Simulation summary

| Compound | Symmetry | System | Functional | Remark | Result |
|---|---|---|---|---|---|
| AlSrLi₃Te₄ | P4̄3m, cubic | +2% biaxial strain in the (001) plane, other dimensions held | LDA | - | hole mass (harmonic mean over directions) 0.733 m_e; energy relative to the unstrained cell 5.574 meV/atom; mean in-plane stress, positive in tension 1.422 GPa |
| Al₂BiLaO₆ | P4/mmm, tetragonal | - | r2SCAN | doubtful | hole mass (harmonic mean over directions) 1.215 m_e |